[r²SCAN+rVV10] triclinic MnSi₈As₇S₈ (011̄) surface (P1, triclinic): surface energy = 0.20 J/m2
[r²SCAN+rVV10] Nd2ZnSb4 (P-4m2), (113) surface: surface energy = 0.91 J/m2
[DFT-PBEsol] orthorhombic Sc₄CoGe₈ (112) surface (Pmm2, orthorhombic), non-spin-polarized: surface energy = 1.20 J/m2
[DFT-r2SCAN] hexagonal Y₅Sb₃ (0001) surface (P6₃/mcm, hexagonal): surface energy = 0.91 J/m2
[DFT-r2SCAN] cubic NiZnSb (111) surface (F4̄3m, cubic), non-spin-polarized: surface energy = 0.97 J/m2
[DFT-r2SCAN] orthorhombic V₂₀Si₄C₇As (021) surface (Cmm2, orthorhombic): surface energy = 2.62 J/m2
[r²SCAN+rVV10] monoclinic Hg₃TeS₂ (101) surface (Cc, monoclinic): surface energy = 0.31 J/m2
[r²SCAN+rVV10] tetragonal ZnIn₂SnAs₄ (110) surface (I4̄2m, tetragonal): surface energy = 0.74 J/m2
[DFT-r2SCAN] Na2CuO2 (Immm), (011) surface: surface energy = 0.60 J/m2
[DFT-PBEsol] tetragonal Ti₂Si (321) surface (I4/mcm, tetragonal): surface energy = 2.59 J/m2
[DFT-r2SCAN] cubic Co₂VSi (111) surface (Fm3̄m, cubic): surface energy = 2.73 J/m2
[DFT-r2SCAN] cubic Ti₃VN₄ (100) surface (Pm3̄m, cubic): surface energy = 1.51 J/m2